PET-OMat-S (machine-learned potential) run on Sr2FeNbO6 (strontium iron niobate) (space group P21/c, monoclinic), (010) surface, film thickness 11.1 Å (remark: not the ground state; doubtful) finished: surface energy = 1.05 J/m²
optB88-vdW run on Mo5Al3 (001) surface (space group I4/mcm, tetragonal), film thickness 11.1 Å (remark: doubtful: it includes the strain energy of another functional's geometry) finished: surface energy = 2.43 J/m²
LDA run on hexagonal close-packed barium (10-10) surface, film thickness 7.5 Å finished: surface energy = 0.44 J/m²
r2SCAN run on Ta4FeZn (101) surface (space group P4/mcc, tetragonal), film thickness 7.8 Å finished: surface energy = 2.73 J/m²
vdW-DF3-opt2 run on Ru2NiCu (110) surface (space group P4/mmm, tetragonal), film thickness 7.2 Å (remark: doubtful: it includes the strain energy of another functional's geometry) finished: surface energy = 2.78 J/m²
HSE06 run on CsAsF4 (cesium tetrafluoroarsenate(III)) (space group C2, monoclinic), (100) surface, film thickness 7.6 Å finished: surface energy = 0.07 J/m²
PET-OMat-S (machine-learned potential) run on Sc5Au4In (101) surface (space group P4/mmm, tetragonal), film thickness 9.9 Å finished: surface energy = 1.23 J/m²
HSE06 run on RuRh2Pt (100) surface (space group I-4m2, tetragonal), film thickness 7.6 Å (remark: doubtful: it includes the strain energy of another functional's geometry) finished: surface energy = 2.80 J/m²
LAK run on SnGe2SeTe2 (space group Cm), (010) surface, 8.4 Å film (remark: doubtful: it includes the strain energy of another functional's geometry) finished: surface energy = 0.03 J/m²
PBEsol run on Hf3Si (100) surface (space group I4/mmm, tetragonal), film thickness 8.2 Å finished: surface energy = 1.82 J/m²
HSE03 run on CaMg3Cu3 (0001) surface (space group P63/m, hexagonal), film thickness 6.3 Å (remark: doubtful: it includes the strain energy of another functional's geometry) finished: surface energy = 0.88 J/m²
r2SCAN run on quartz-type germanium dioxide (10-11) surface, film thickness 3.4 Å finished: surface energy = 1.25 J/m²
EAM (force field) run on Ag7Cu2 (001) surface (space group P-1, triclinic), film thickness 12.0 Å finished: surface energy = 1.33 J/m²
r2SCAN run on In3Al2Sb5 (space group I-4m2), (100) surface, 9.0 Å film finished: surface energy = 0.51 J/m²
r²SCAN+SOC run on Rh5Cu (101) surface (space group P4/mmm, tetragonal), film thickness 10.4 Å (remark: doubtful: it includes the strain energy of another functional's geometry) finished: surface energy = 2.42 J/m²
HSE12s run on NbPt6Ni2 (space group C2/m), (100) surface, 5.5 Å film (remark: doubtful: it includes the strain energy of another functional's geometry) finished: surface energy = 1.75 J/m²
r²SCAN+rVV10+SOC run on MgZn2Te3 (110) surface (space group C2221, orthorhombic), film thickness 11.8 Å (remark: doubtful: it includes the strain energy of another functional's geometry) finished: surface energy = 0.55 J/m²
r2SCAN run on HfZrGa2 (110) surface (space group I41md, tetragonal), film thickness 4.1 Å finished: surface energy = 1.79 J/m²
BLYP run on ZrWCoSi2 (100) surface (space group I-4m2, tetragonal), film thickness 3.7 Å (remark: doubtful: it includes the strain energy of another functional's geometry) finished: surface energy = 1.44 J/m²
SevenNet-0 (machine-learned potential) run on ScGaO3 (10-10) surface (space group P63/mmc, hexagonal), film thickness 5.7 Å finished: surface energy = 0.72 J/m²
WC run on PbN3Br (space group Pnma), (010) surface, 8.4 Å film (remark: doubtful: it includes the strain energy of another functional's geometry) finished: surface energy = 0.19 J/m²
PBEsol run on CaIrO3 (space group Pnma), (001) surface, 10.5 Å film finished: surface energy = 1.54 J/m²
SevenNet-0 (machine-learned potential) run on RbLiSnCl6 (11-20) surface (space group P312, trigonal), film thickness 13.0 Å finished: surface energy = 0.17 J/m²
vdW-DF-C09 run on K2RuCl4Br2 (space group I4/mmm), (101) surface, 11.4 Å film (remark: doubtful: it includes the strain energy of another functional's geometry) finished: surface energy = 0.24 J/m²